cubic iridium platinum silicide (IrPtSi) (F4̄3m), (110) face, 8.0 Å thick
functional: vdW-DF
remark: doubtful: it includes the strain energy of another functional's geometry
surface energy: 1.85 J m⁻²